Simulation summary

According to PBEsol, the band of the antisymmetric C-H stretch of CH3 bonded to O (6 modes per cell) at the reacting site before the step O-Hf(OMe)3* + H2O → O-Hf(OH)(OMe)2* + MeOH (earlier: Hf(OMe)4 monomer binds at O-H and loses OMe as MeOH) on OH-terminated α-cristobalite SiO2(101) with 4.9 single Si-OH groups per nm² (computational cell 1.6 nm² in area) has an avg. bond length (stretching bonds) of 1.106 Å.